formula	case	method	remark	²H quadrupole coupling constant C_Q [MHz]	asymmetry parameter η of the electric field gradient tensor
amorphous InGaZnO4 of low density (4.75 g/cm³)	H atom (neighbours Zn at 1.72 Å (which has 3 O), In at 2.20 Å (5 O), In at 2.21 Å (5 O); nearest O at 2.37 and 2.64 Å) at interstitial H (charge -1; as H on metal; nearest metals Zn at 1.7 Å, In at 2.2 Å, In at 2.2 Å, Ga at 2.9 Å and In at 3.3 Å)	HSE06 on r²SCAN geometries	such values missed their lab check, which had only other elements; a learned potential made the glass; usually not the lowest form at this charge; includes a lasting rearrangement of the glass	0.047	0.43